Relaxed structures from a DFT study of B at the Σ27 (115)[1-10] symmetric tilt grain boundary in fcc Cu

They can include metastable forms and reference structures, such as a clean host or a free molecule. Learned potentials proposed many of the starting structures, and made any amorphous part.

A slab (1 B and 215 Cu atoms), relaxed in r2SCAN with the first 30 atoms held:
216
Lattice="7.5851 0 0 0 13.1378 0 0 0 37.52" pbc="T T F"
Cu 1.266 6.223 17.369
Cu 3.794 6.223 17.369
Cu 6.323 6.223 17.369
Cu 1.266 12.188 17.697
Cu 3.794 12.188 17.697
Cu 6.323 12.188 17.697
Cu 0.002 4.132 17.846
Cu 2.53 4.132 17.846
Cu 5.058 4.132 17.846
Cu 1.266 9.626 17.923
Cu 3.794 9.626 17.923
Cu 6.323 9.626 17.923
Cu 0.002 1.092 18.563
Cu 2.53 1.092 18.563
Cu 5.058 1.092 18.563
Cu 0.002 7.661 18.952
Cu 2.53 7.661 18.952
Cu 5.058 7.661 18.952
Cu 1.266 3.057 19.593
Cu 3.794 3.057 19.593
Cu 6.323 3.057 19.593
Cu 0.002 10.701 19.669
Cu 2.53 10.701 19.669
Cu 5.058 10.701 19.669
Cu 1.266 5.619 19.819
Cu 3.794 5.619 19.819
Cu 6.323 5.619 19.819
Cu 1.266 12.792 20.146
Cu 3.794 12.792 20.146
Cu 6.323 12.792 20.146
Cu 2.511 5.334 6.496
Cu 5.04 5.334 6.496
Cu 7.568 5.334 6.496
Cu 1.251 9.743 7.048
Cu 3.779 9.743 7.048
Cu 6.307 9.743 7.048
Cu 2.514 2.806 7.162
Cu 5.042 2.806 7.162
Cu 7.571 2.806 7.162
Cu 1.254 0.557 7.467
Cu 3.783 0.557 7.467
Cu 6.311 0.557 7.468
Cu 1.249 7.218 7.539
Cu 3.777 7.218 7.538
Cu 6.305 7.218 7.539
Cu 2.514 11.55 8.203
Cu 5.043 11.55 8.203
Cu 7.571 11.55 8.203
Cu 1.248 4.642 8.419
Cu 3.776 4.642 8.419
Cu 6.304 4.642 8.419
Cu 2.516 8.921 8.935
Cu 5.044 8.921 8.935
Cu 7.572 8.921 8.935
Cu 1.248 2.26 9.216
Cu 3.776 2.26 9.216
Cu 6.304 2.26 9.216
Cu 2.515 6.473 9.625
Cu 5.043 6.473 9.625
Cu 7.571 6.473 9.625
Cu 1.25 13.012 9.819
Cu 3.779 13.012 9.819
Cu 6.307 13.012 9.819
Cu 1.256 10.632 10.334
Cu 3.784 10.632 10.334
Cu 6.312 10.632 10.334
Cu 2.515 4 10.492
Cu 5.043 4 10.492
Cu 7.571 4 10.491
Cu 1.254 8.223 10.974
Cu 3.783 8.223 10.974
Cu 6.311 8.223 10.974
Cu 2.517 1.516 11.255
Cu 5.045 1.516 11.255
Cu 7.574 1.516 11.255
Cu 1.257 5.774 11.681
Cu 3.785 5.774 11.681
Cu 6.313 5.774 11.681
Cu 2.521 12.273 11.888
Cu 5.049 12.273 11.888
Cu 7.578 12.273 11.888
Cu 2.525 9.913 12.442
Cu 5.054 9.913 12.443
Cu 7.582 9.913 12.443
Cu 1.258 3.221 12.522
Cu 3.787 3.222 12.522
Cu 6.315 3.221 12.522
Cu 2.526 7.495 12.997
Cu 5.055 7.495 12.997
Cu 7.583 7.495 12.997
Cu 1.257 0.788 13.369
Cu 3.785 0.788 13.369
Cu 6.313 0.788 13.369
Cu 2.527 4.985 13.671
Cu 5.056 4.985 13.671
Cu 7.584 4.984 13.67
Cu 1.263 11.582 14.011
Cu 3.791 11.582 14.012
Cu 6.319 11.582 14.011
Cu 1.266 9.148 14.482
Cu 3.795 9.148 14.482
Cu 6.323 9.148 14.482
Cu 2.526 2.526 14.599
Cu 5.054 2.526 14.599
Cu 7.583 2.526 14.6
Cu 1.268 6.677 14.954
Cu 3.796 6.678 14.954
Cu 6.325 6.677 14.954
Cu 2.524 0.129 15.627
Cu 5.052 0.129 15.627
Cu 7.581 0.129 15.626
Cu 1.264 4.363 15.723
Cu 3.792 4.363 15.723
Cu 6.321 4.363 15.724
Cu 0.001 10.745 16.029
Cu 2.529 10.745 16.03
Cu 5.057 10.745 16.03
Cu 0.005 8.187 16.425
Cu 2.534 8.187 16.425
Cu 5.062 8.187 16.425
Cu 1.263 2.1 16.736
Cu 3.791 2.1 16.736
Cu 6.319 2.099 16.736
Cu 1.262 8.678 20.775
Cu 3.791 8.676 20.776
Cu 6.321 8.675 20.777
Cu 0.006 1.615 21.086
Cu 2.534 1.615 21.089
Cu 5.063 1.615 21.087
Cu 0 4.172 21.481
Cu 2.529 4.171 21.481
Cu 5.057 4.172 21.48
Cu 1.266 10.943 21.799
Cu 3.794 10.941 21.797
Cu 6.32 10.941 21.798
Cu 2.523 6.7 21.877
Cu 5.051 6.701 21.878
Cu 7.58 6.7 21.878
Cu 1.267 0.115 22.568
Cu 3.799 0.114 22.567
Cu 6.326 0.112 22.567
Cu 2.523 9.105 22.909
Cu 5.054 9.102 22.91
Cu 7.582 9.107 22.913
Cu 1.265 2.573 23.032
Cu 3.795 2.573 23.031
Cu 6.322 2.571 23.031
Cu 1.261 5.01 23.488
Cu 3.789 5.007 23.488
Cu 6.316 5.006 23.489
Cu 0 11.567 23.861
Cu 2.531 11.571 23.86
Cu 5.055 11.567 23.864
Cu 1.255 7.362 24.122
Cu 3.78 7.356 24.12
Cu 6.313 7.355 24.122
Cu 2.53 0.923 24.533
Cu 5.056 0.919 24.536
Cu 7.582 0.923 24.535
Cu 1.264 9.803 24.99
Cu 3.78 9.796 24.981
Cu 6.314 9.794 24.985
Cu 2.525 3.335 25.064
Cu 5.053 3.33 25.064
Cu 7.582 3.335 25.065
Cu 2.517 5.708 25.594
Cu 5.045 5.698 25.593
Cu 7.579 5.703 25.594
Cu 3.789 12.35 25.88
Cu 6.318 12.345 25.873
Cu 1.258 12.355 25.865
Cu 2.513 8.093 26.238
Cu 5.038 8.074 26.222
Cu 7.576 8.083 26.234
Cu 1.255 1.644 26.564
Cu 3.787 1.645 26.567
Cu 6.315 1.638 26.57
Cu 5.037 10.543 27.006
Cu 0.004 10.55 27.01
Cu 1.259 4.071 27.149
Cu 3.774 4.071 27.148
Cu 6.311 4.061 27.14
Cu 2.506 10.584 27.053
Cu 6.305 6.419 27.644
Cu 3.769 6.445 27.661
Cu 1.254 6.453 27.66
Cu 2.52 13.037 27.945
Cu 5.056 13.044 27.965
Cu 7.562 13.037 27.971
Cu 1.255 8.837 28.289
Cu 3.772 8.811 28.272
Cu 6.293 8.751 28.259
Cu 2.509 2.375 28.592
Cu 5.041 2.43 28.578
Cu 7.578 2.427 28.58
Cu 6.332 11.041 29.047
Cu 3.794 11.167 29.103
Cu 0.004 5.003 29.26
Cu 2.51 4.976 29.281
Cu 5.024 5 29.255
Cu 1.204 11.226 29.263
Cu 1.243 0.651 30.045
Cu 3.776 0.739 29.997
Cu 1.261 7.101 30.031
Cu 3.776 7.095 30.031
Cu 6.302 7.069 30.036
Cu 6.299 0.974 30.109
B 7.312 12.404 30.151
Cu 7.561 9.247 30.324
Cu 2.519 9.337 30.336
Cu 5.029 9.309 30.33
Cu 1.246 3.195 30.488
Cu 3.787 3.212 30.484
Cu 6.305 3.363 30.498
Cu 5.259 12.065 30.853
Cu 2.694 11.938 31.024

A slab (215 Cu atoms), relaxed in r2SCAN with the first 30 atoms held:
215
Lattice="7.5851 0 0 0 13.1378 0 0 0 37.52" pbc="T T F"
Cu 1.266 6.223 17.369
Cu 3.794 6.223 17.369
Cu 6.323 6.223 17.369
Cu 1.266 12.188 17.697
Cu 3.794 12.188 17.697
Cu 6.323 12.188 17.697
Cu 0.002 4.132 17.846
Cu 2.53 4.132 17.846
Cu 5.058 4.132 17.846
Cu 1.266 9.626 17.923
Cu 3.794 9.626 17.923
Cu 6.323 9.626 17.923
Cu 0.002 1.092 18.564
Cu 2.53 1.092 18.564
Cu 5.058 1.092 18.564
Cu 0.002 7.661 18.952
Cu 2.53 7.661 18.952
Cu 5.058 7.661 18.952
Cu 1.266 3.057 19.593
Cu 3.794 3.057 19.593
Cu 6.323 3.057 19.593
Cu 0.002 10.701 19.669
Cu 2.53 10.701 19.669
Cu 5.058 10.701 19.669
Cu 1.266 5.62 19.819
Cu 3.794 5.62 19.819
Cu 6.323 5.62 19.819
Cu 1.266 12.792 20.146
Cu 3.794 12.792 20.146
Cu 6.323 12.792 20.146
Cu 2.512 5.335 6.494
Cu 5.041 5.335 6.494
Cu 7.569 5.335 6.494
Cu 1.252 9.744 7.046
Cu 3.78 9.744 7.046
Cu 6.308 9.744 7.046
Cu 2.515 2.806 7.16
Cu 5.043 2.806 7.161
Cu 7.572 2.806 7.16
Cu 1.255 0.558 7.465
Cu 3.784 0.558 7.465
Cu 6.312 0.558 7.465
Cu 1.25 7.218 7.537
Cu 3.778 7.218 7.537
Cu 6.307 7.218 7.537
Cu 2.515 11.551 8.201
Cu 5.043 11.551 8.201
Cu 7.572 11.55 8.201
Cu 1.249 4.643 8.418
Cu 3.778 4.643 8.418
Cu 6.306 4.643 8.418
Cu 2.516 8.922 8.934
Cu 5.045 8.922 8.933
Cu 7.573 8.922 8.933
Cu 1.249 2.261 9.214
Cu 3.777 2.261 9.214
Cu 6.306 2.261 9.214
Cu 2.516 6.474 9.624
Cu 5.044 6.474 9.624
Cu 7.572 6.474 9.624
Cu 1.25 13.013 9.817
Cu 3.779 13.013 9.817
Cu 6.307 13.013 9.817
Cu 1.256 10.633 10.333
Cu 3.784 10.633 10.333
Cu 6.313 10.633 10.333
Cu 2.516 4 10.49
Cu 5.044 4 10.49
Cu 7.572 4 10.49
Cu 1.256 8.224 10.973
Cu 3.784 8.224 10.973
Cu 6.312 8.224 10.973
Cu 2.517 1.517 11.253
Cu 5.046 1.517 11.254
Cu 7.574 1.517 11.253
Cu 1.258 5.774 11.68
Cu 3.786 5.774 11.68
Cu 6.314 5.774 11.68
Cu 2.521 12.274 11.887
Cu 5.049 12.274 11.887
Cu 7.578 12.274 11.887
Cu 2.526 9.914 12.442
Cu 5.054 9.914 12.443
Cu 7.583 9.914 12.443
Cu 1.259 3.222 12.521
Cu 3.787 3.222 12.521
Cu 6.316 3.222 12.521
Cu 2.527 7.495 12.996
Cu 5.055 7.495 12.996
Cu 7.584 7.495 12.996
Cu 1.257 0.788 13.368
Cu 3.785 0.788 13.368
Cu 6.313 0.788 13.367
Cu 0 4.985 13.67
Cu 2.528 4.984 13.67
Cu 5.057 4.985 13.67
Cu 1.263 11.582 14.011
Cu 3.791 11.583 14.012
Cu 6.319 11.582 14.011
Cu 1.267 9.148 14.482
Cu 3.795 9.148 14.482
Cu 6.323 9.148 14.482
Cu 2.526 2.526 14.599
Cu 5.054 2.526 14.599
Cu 7.583 2.526 14.599
Cu 1.269 6.677 14.954
Cu 3.797 6.678 14.954
Cu 6.326 6.677 14.953
Cu 2.524 0.13 15.626
Cu 5.052 0.13 15.626
Cu 7.58 0.129 15.626
Cu 1.265 4.363 15.724
Cu 3.793 4.363 15.724
Cu 6.321 4.363 15.723
Cu 0.001 10.745 16.029
Cu 2.529 10.745 16.03
Cu 5.057 10.745 16.03
Cu 0.006 8.187 16.425
Cu 2.534 8.187 16.425
Cu 5.063 8.187 16.425
Cu 1.262 2.099 16.737
Cu 3.791 2.1 16.737
Cu 6.319 2.1 16.737
Cu 1.262 8.668 20.781
Cu 3.791 8.668 20.78
Cu 6.32 8.668 20.781
Cu 0.006 1.617 21.091
Cu 2.534 1.618 21.09
Cu 5.062 1.618 21.09
Cu 0.001 4.176 21.487
Cu 2.529 4.177 21.485
Cu 5.058 4.176 21.485
Cu 1.265 10.932 21.792
Cu 3.793 10.931 21.793
Cu 6.32 10.931 21.791
Cu 2.524 6.699 21.891
Cu 5.053 6.698 21.892
Cu 7.581 6.699 21.892
Cu 1.27 0.107 22.561
Cu 3.796 0.107 22.559
Cu 6.324 0.107 22.561
Cu 2.525 9.096 22.919
Cu 5.055 9.095 22.919
Cu 7.583 9.098 22.922
Cu 1.268 2.578 23.033
Cu 3.795 2.578 23.032
Cu 6.323 2.578 23.033
Cu 1.263 5.013 23.505
Cu 3.791 5.013 23.503
Cu 6.32 5.014 23.504
Cu 0 11.552 23.842
Cu 2.529 11.553 23.848
Cu 5.056 11.553 23.848
Cu 1.256 7.358 24.15
Cu 6.315 7.358 24.15
Cu 3.785 7.358 24.151
Cu 2.528 0.922 24.518
Cu 5.053 0.922 24.518
Cu 7.583 0.924 24.515
Cu 1.259 9.796 25.004
Cu 3.788 9.791 24.999
Cu 6.315 9.795 25.004
Cu 2.526 3.341 25.071
Cu 5.053 3.34 25.072
Cu 7.582 3.343 25.071
Cu 2.521 5.702 25.626
Cu 5.05 5.701 25.626
Cu 7.577 5.705 25.628
Cu 1.255 12.34 25.835
Cu 3.786 12.337 25.841
Cu 6.316 12.34 25.834
Cu 2.515 8.084 26.262
Cu 5.049 8.083 26.262
Cu 7.574 8.089 26.268
Cu 1.255 1.648 26.538
Cu 3.784 1.645 26.544
Cu 6.312 1.647 26.538
Cu 2.513 10.572 27.039
Cu 5.047 10.573 27.04
Cu 7.572 10.577 27.044
Cu 1.255 4.059 27.18
Cu 3.784 4.06 27.176
Cu 6.314 4.059 27.179
Cu 1.25 6.442 27.697
Cu 3.779 6.437 27.695
Cu 6.307 6.442 27.696
Cu 2.514 13.026 27.896
Cu 5.046 13.027 27.896
Cu 7.572 13.026 27.895
Cu 1.253 8.837 28.302
Cu 3.777 8.818 28.292
Cu 6.302 8.837 28.302
Cu 7.573 2.346 28.575
Cu 2.52 2.354 28.574
Cu 5.042 2.354 28.574
Cu 3.778 11.195 29.096
Cu 1.208 11.232 29.165
Cu 6.347 11.232 29.165
Cu 2.513 4.973 29.31
Cu 5.045 4.973 29.309
Cu 7.571 4.97 29.311
Cu 1.251 0.626 29.929
Cu 6.307 0.625 29.93
Cu 3.778 0.667 29.981
Cu 1.262 7.113 30.047
Cu 3.784 7.119 30.045
Cu 6.305 7.112 30.046
Cu 7.571 9.318 30.328
Cu 2.511 9.372 30.345
Cu 5.046 9.372 30.343
Cu 1.252 3.155 30.464
Cu 3.78 3.177 30.468
Cu 6.308 3.154 30.464
Cu 2.551 11.913 31.003
Cu 5.004 11.913 31.003

A slab (1 B and 216 Cu atoms), relaxed in r2SCAN with the first 30 atoms held:
217
Lattice="7.5851 0 0 0 13.1378 0 0 0 37.52" pbc="T T F"
Cu 1.266 6.223 17.369
Cu 3.794 6.223 17.369
Cu 6.323 6.223 17.369
Cu 1.266 12.188 17.697
Cu 3.794 12.188 17.697
Cu 6.323 12.188 17.697
Cu 0.002 4.132 17.846
Cu 2.53 4.132 17.846
Cu 5.058 4.132 17.846
Cu 1.266 9.626 17.923
Cu 3.794 9.626 17.923
Cu 6.323 9.626 17.923
Cu 0.002 1.092 18.563
Cu 2.53 1.092 18.563
Cu 5.058 1.092 18.563
Cu 0.002 7.661 18.952
Cu 2.53 7.661 18.952
Cu 5.058 7.661 18.952
Cu 1.266 3.057 19.593
Cu 3.794 3.057 19.593
Cu 6.323 3.057 19.593
Cu 0.002 10.701 19.669
Cu 2.53 10.701 19.669
Cu 5.058 10.701 19.669
Cu 1.266 5.619 19.819
Cu 3.794 5.619 19.819
Cu 6.323 5.619 19.819
Cu 1.266 12.792 20.146
Cu 3.794 12.792 20.146
Cu 6.323 12.792 20.146
Cu 5.036 5.416 6.441
Cu 2.5 5.463 6.448
Cu 7.573 5.46 6.447
Cu 3.786 9.604 6.999
Cu 6.3 9.606 6.999
Cu 1.249 9.937 7.023
Cu 5.035 3.011 7.091
Cu 7.564 3.049 7.078
Cu 2.507 3.051 7.075
B 1.248 12.224 7.275
Cu 1.247 7.328 7.515
Cu 2.52 0.625 7.618
Cu 7.554 0.62 7.616
Cu 3.78 7.218 7.581
Cu 6.297 7.218 7.577
Cu 5.037 0.62 7.741
Cu 5.044 11.346 8.301
Cu 2.659 11.361 8.333
Cu 7.429 11.357 8.336
Cu 3.774 4.737 8.401
Cu 6.302 4.736 8.402
Cu 1.244 4.756 8.399
Cu 2.51 8.923 8.96
Cu 5.044 8.92 8.975
Cu 7.577 8.922 8.962
Cu 1.245 2.284 9.079
Cu 3.764 2.277 9.086
Cu 6.313 2.276 9.085
Cu 2.509 6.507 9.653
Cu 5.042 6.494 9.67
Cu 7.575 6.507 9.654
Cu 1.252 12.999 9.743
Cu 3.789 13.016 9.771
Cu 6.299 13.015 9.771
Cu 2.513 3.997 10.441
Cu 5.043 3.994 10.444
Cu 7.572 3.996 10.439
Cu 1.254 10.626 10.391
Cu 3.794 10.623 10.428
Cu 6.299 10.622 10.43
Cu 1.255 8.226 11.014
Cu 3.782 8.226 11.014
Cu 6.313 8.226 11.013
Cu 2.511 1.537 11.17
Cu 5.045 1.542 11.184
Cu 7.578 1.536 11.17
Cu 1.257 5.757 11.686
Cu 3.78 5.754 11.688
Cu 6.317 5.756 11.689
Cu 2.52 12.3 11.872
Cu 5.049 12.301 11.882
Cu 7.578 12.301 11.871
Cu 1.257 3.224 12.486
Cu 3.783 3.223 12.489
Cu 6.317 3.223 12.49
Cu 0.001 9.927 12.481
Cu 2.522 9.927 12.482
Cu 5.053 9.92 12.499
Cu 2.526 7.488 13.015
Cu 5.054 7.482 13.011
Cu 7.583 7.485 13.014
Cu 1.257 0.809 13.322
Cu 3.783 0.807 13.328
Cu 6.315 0.807 13.329
Cu -0.001 4.971 13.676
Cu 2.525 4.972 13.676
Cu 5.055 4.971 13.674
Cu 1.262 11.605 14.011
Cu 3.791 11.602 14.017
Cu 6.319 11.602 14.017
Cu 3.791 9.146 14.499
Cu 6.327 9.147 14.5
Cu 1.266 9.15 14.5
Cu 2.525 2.527 14.584
Cu 5.053 2.528 14.581
Cu 7.583 2.526 14.584
Cu 1.267 6.669 14.961
Cu 3.798 6.669 14.96
Cu 6.322 6.67 14.962
Cu 2.522 0.138 15.611
Cu 5.051 0.138 15.613
Cu 7.582 0.138 15.609
Cu 1.265 4.355 15.729
Cu 3.793 4.356 15.725
Cu 6.321 4.356 15.726
Cu 5.057 10.75 16.033
Cu 0.001 10.753 16.03
Cu 2.529 10.753 16.03
Cu 0.007 8.183 16.431
Cu 2.534 8.183 16.432
Cu 5.062 8.185 16.428
Cu 1.263 2.096 16.732
Cu 3.791 2.097 16.73
Cu 6.32 2.096 16.73
Cu 1.263 8.669 20.779
Cu 3.791 8.668 20.78
Cu 6.32 8.668 20.78
Cu 0.007 1.618 21.091
Cu 2.535 1.618 21.091
Cu 5.063 1.618 21.092
Cu 0.001 4.176 21.486
Cu 2.53 4.176 21.487
Cu 5.058 4.176 21.485
Cu 1.266 10.932 21.792
Cu 3.794 10.932 21.792
Cu 6.322 10.932 21.791
Cu 2.524 6.698 21.889
Cu 5.053 6.698 21.889
Cu 7.582 6.698 21.89
Cu 1.27 0.109 22.562
Cu 3.799 0.108 22.562
Cu 6.327 0.108 22.562
Cu 2.527 9.095 22.917
Cu 5.055 9.095 22.917
Cu 7.584 9.095 22.917
Cu 1.268 2.578 23.035
Cu 3.796 2.578 23.035
Cu 6.324 2.578 23.034
Cu 1.264 5.012 23.506
Cu 3.792 5.013 23.504
Cu 6.32 5.013 23.504
Cu 0.001 11.553 23.845
Cu 2.529 11.553 23.845
Cu 5.058 11.553 23.846
Cu 1.258 7.356 24.148
Cu 3.786 7.356 24.147
Cu 6.315 7.356 24.146
Cu 0 0.925 24.52
Cu 2.529 0.925 24.519
Cu 5.057 0.925 24.52
Cu 1.26 9.79 24.994
Cu 3.788 9.79 24.994
Cu 6.317 9.79 24.994
Cu 2.527 3.344 25.074
Cu 5.055 3.344 25.073
Cu 7.583 3.344 25.074
Cu 2.522 5.704 25.628
Cu 5.05 5.704 25.628
Cu 7.578 5.704 25.628
Cu 1.259 12.342 25.835
Cu 3.787 12.342 25.835
Cu 6.316 12.342 25.836
Cu 2.519 8.085 26.262
Cu 5.047 8.085 26.261
Cu 7.575 8.085 26.261
Cu 1.257 1.654 26.541
Cu 3.786 1.653 26.542
Cu 6.313 1.654 26.542
Cu 2.517 10.568 27.025
Cu 5.045 10.568 27.024
Cu 7.574 10.568 27.025
Cu 1.257 4.063 27.182
Cu 3.786 4.063 27.183
Cu 6.314 4.063 27.183
Cu 1.251 6.443 27.697
Cu 3.78 6.443 27.698
Cu 6.308 6.443 27.698
Cu 2.517 13.041 27.891
Cu 5.045 13.041 27.892
Cu 7.574 13.042 27.891
Cu 1.25 8.829 28.3
Cu 3.778 8.829 28.3
Cu 6.306 8.829 28.3
Cu 2.518 2.351 28.581
Cu 5.046 2.351 28.582
Cu 7.574 2.351 28.581
Cu 1.25 11.211 29.097
Cu 3.779 11.211 29.097
Cu 6.307 11.211 29.097
Cu 2.516 4.981 29.314
Cu 5.044 4.98 29.314
Cu 7.573 4.981 29.314
Cu 1.251 0.648 29.979
Cu 3.78 0.648 29.979
Cu 6.308 0.648 29.979
Cu 1.257 7.126 30.049
Cu 3.785 7.126 30.05
Cu 6.314 7.126 30.05
Cu 2.516 9.374 30.355
Cu 5.044 9.374 30.355
Cu 7.573 9.374 30.354
Cu 1.252 3.174 30.469
Cu 3.781 3.173 30.469
Cu 6.309 3.173 30.469
Cu 2.514 11.902 31.021
Cu 5.042 11.903 31.021
Cu 7.571 11.902 31.021

A slab (1 B and 216 Cu atoms), relaxed in r2SCAN with the first 30 atoms held:
217
Lattice="7.5851 0 0 0 13.1378 0 0 0 37.52" pbc="T T F"
Cu 1.266 6.223 17.369
Cu 3.794 6.223 17.369
Cu 6.323 6.223 17.369
Cu 1.266 12.188 17.697
Cu 3.794 12.188 17.697
Cu 6.323 12.188 17.697
Cu 0.002 4.132 17.846
Cu 2.53 4.132 17.846
Cu 5.058 4.132 17.846
Cu 1.266 9.626 17.923
Cu 3.794 9.626 17.923
Cu 6.323 9.626 17.923
Cu 0.002 1.092 18.563
Cu 2.53 1.092 18.563
Cu 5.058 1.092 18.563
Cu 0.002 7.661 18.952
Cu 2.53 7.661 18.952
Cu 5.058 7.661 18.952
Cu 1.266 3.057 19.593
Cu 3.794 3.057 19.593
Cu 6.323 3.057 19.593
Cu 0.002 10.701 19.669
Cu 2.53 10.701 19.669
Cu 5.058 10.701 19.669
Cu 1.266 5.619 19.819
Cu 3.794 5.619 19.819
Cu 6.323 5.619 19.819
Cu 1.266 12.792 20.146
Cu 3.794 12.792 20.146
Cu 6.323 12.792 20.146
Cu 7.568 5.017 6.542
Cu 2.538 5.132 6.479
Cu 5.015 5.132 6.477
Cu 1.406 2.85 6.649
Cu 6.147 2.848 6.647
Cu 3.777 2.908 6.831
Cu 1.25 9.627 7.002
Cu 3.781 9.618 7.002
Cu 6.31 9.626 7.001
Cu 1.246 7.107 7.53
Cu 3.777 7.115 7.542
Cu 6.307 7.108 7.53
Cu 2.533 0.773 7.654
Cu 5.013 0.775 7.655
Cu 7.567 0.908 7.679
B 7.568 3.244 7.938
Cu 2.519 11.405 8.21
Cu 5.046 11.405 8.21
Cu 7.577 11.445 8.186
Cu 3.776 4.742 8.53
Cu 1.302 4.755 8.538
Cu 6.25 4.754 8.539
Cu 2.516 8.901 8.925
Cu 5.046 8.899 8.925
Cu 7.573 8.905 8.92
Cu 1.312 2.316 9.213
Cu 3.775 2.315 9.201
Cu 6.239 2.313 9.212
Cu 2.521 6.542 9.697
Cu 5.038 6.542 9.698
Cu 7.572 6.542 9.679
Cu 1.254 13.023 9.672
Cu 3.782 13.02 9.688
Cu 6.306 13.021 9.674
Cu 1.253 10.644 10.326
Cu 3.783 10.646 10.333
Cu 6.314 10.645 10.327
Cu 7.572 3.999 10.507
Cu 2.536 4.012 10.559
Cu 5.024 4.014 10.56
Cu 1.253 8.266 11
Cu 3.783 8.273 11.007
Cu 6.314 8.267 11
Cu 2.521 1.506 11.227
Cu 5.039 1.506 11.228
Cu 7.573 1.5 11.212
Cu 1.252 5.785 11.703
Cu 3.786 5.803 11.725
Cu 6.32 5.785 11.703
Cu 2.519 12.292 11.832
Cu 5.052 12.292 11.83
Cu 7.579 12.288 11.827
Cu 1.253 3.199 12.523
Cu 6.321 3.201 12.523
Cu 2.522 9.944 12.452
Cu 5.056 9.943 12.452
Cu 7.582 9.941 12.453
Cu 3.787 3.191 12.554
Cu 2.52 7.513 13.01
Cu 5.059 7.512 13.01
Cu 7.582 7.511 13.01
Cu 1.257 0.786 13.345
Cu 6.317 0.786 13.344
Cu 3.787 0.779 13.356
Cu 0 4.974 13.677
Cu 2.525 4.971 13.676
Cu 5.059 4.972 13.677
Cu 1.261 11.596 13.997
Cu 3.79 11.589 13.993
Cu 6.319 11.596 13.998
Cu 1.265 9.16 14.488
Cu 3.794 9.155 14.484
Cu 6.322 9.159 14.488
Cu 2.522 2.512 14.607
Cu 5.06 2.512 14.606
Cu 7.584 2.515 14.603
Cu 1.268 6.674 14.955
Cu 3.796 6.674 14.953
Cu 6.324 6.674 14.954
Cu 2.524 0.128 15.62
Cu 5.053 0.128 15.62
Cu 7.581 0.131 15.62
Cu 1.267 4.358 15.727
Cu 3.795 4.357 15.726
Cu 6.324 4.358 15.727
Cu 0.001 10.753 16.027
Cu 2.531 10.752 16.025
Cu 5.056 10.752 16.025
Cu 0.005 8.187 16.424
Cu 2.534 8.188 16.424
Cu 5.062 8.188 16.424
Cu 1.262 2.096 16.74
Cu 3.791 2.095 16.736
Cu 6.321 2.097 16.741
Cu 1.263 8.668 20.779
Cu 3.792 8.669 20.778
Cu 6.32 8.668 20.779
Cu 0.006 1.618 21.091
Cu 2.534 1.618 21.091
Cu 5.063 1.617 21.091
Cu 0.001 4.176 21.486
Cu 2.53 4.176 21.486
Cu 5.058 4.176 21.485
Cu 1.266 10.932 21.791
Cu 3.794 10.932 21.791
Cu 6.322 10.932 21.791
Cu 2.524 6.698 21.89
Cu 5.052 6.698 21.89
Cu 7.581 6.698 21.89
Cu 1.268 0.108 22.562
Cu 3.796 0.108 22.562
Cu 6.325 0.108 22.562
Cu 2.526 9.094 22.916
Cu 5.055 9.094 22.916
Cu 7.583 9.095 22.916
Cu 1.267 2.578 23.035
Cu 3.795 2.578 23.035
Cu 6.323 2.578 23.035
Cu 1.263 5.013 23.504
Cu 3.792 5.012 23.504
Cu 6.32 5.013 23.504
Cu 0 11.552 23.845
Cu 2.528 11.553 23.845
Cu 5.057 11.552 23.845
Cu 1.257 7.356 24.148
Cu 3.785 7.356 24.148
Cu 6.314 7.356 24.148
Cu 2.527 0.925 24.519
Cu 5.055 0.925 24.52
Cu 7.583 0.925 24.52
Cu 1.259 9.789 24.994
Cu 3.787 9.789 24.994
Cu 6.315 9.789 24.994
Cu 2.526 3.344 25.074
Cu 5.054 3.343 25.074
Cu 7.583 3.343 25.074
Cu 2.521 5.704 25.628
Cu 5.05 5.704 25.628
Cu 7.578 5.704 25.628
Cu 1.258 12.342 25.835
Cu 3.786 12.342 25.835
Cu 6.314 12.342 25.835
Cu 2.517 8.084 26.262
Cu 5.046 8.084 26.262
Cu 7.574 8.084 26.262
Cu 1.256 1.653 26.542
Cu 3.784 1.653 26.542
Cu 6.312 1.653 26.542
Cu 2.515 10.568 27.025
Cu 5.044 10.568 27.025
Cu 7.572 10.567 27.025
Cu 1.256 4.062 27.183
Cu 3.784 4.063 27.182
Cu 6.313 4.062 27.183
Cu 1.25 6.442 27.698
Cu 3.779 6.442 27.698
Cu 6.307 6.442 27.698
Cu 2.515 13.041 27.891
Cu 5.044 13.041 27.891
Cu 7.572 13.041 27.89
Cu 1.248 8.828 28.301
Cu 3.776 8.828 28.301
Cu 6.305 8.828 28.301
Cu 2.517 2.351 28.581
Cu 5.045 2.351 28.581
Cu 7.573 2.351 28.581
Cu 1.249 11.211 29.097
Cu 3.777 11.21 29.098
Cu 6.306 11.21 29.097
Cu 2.514 4.98 29.314
Cu 5.043 4.98 29.315
Cu 7.571 4.98 29.315
Cu 1.25 0.648 29.978
Cu 3.778 0.648 29.978
Cu 6.307 0.647 29.978
Cu 1.255 7.126 30.05
Cu 3.784 7.125 30.05
Cu 6.312 7.126 30.049
Cu 2.515 9.374 30.355
Cu 5.043 9.373 30.355
Cu 7.571 9.373 30.355
Cu 1.252 3.173 30.469
Cu 3.78 3.173 30.469
Cu 6.308 3.173 30.469
Cu 2.512 11.903 31.021
Cu 5.04 11.902 31.021
Cu 7.569 11.902 31.021
